DFT results

[r2SCAN on HSE06 geometries] monoclinic HfO2 [P21/c], La on Hf's site next to Ta on Hf's site, charge +1, spin 1/2, about C1 symmetry, nucleus: Hf with 7 O at 2.02 to 2.23 Å, 3.12 Å from the atom with the most spin (remark: the isotropic part lacks core polarization): isotropic hyperfine coupling constant of ¹⁷⁷Hf = -8.05 MHz, axial part (A∥ − A_iso)/2 of the ¹⁷⁷Hf hyperfine tensor = -0.38 MHz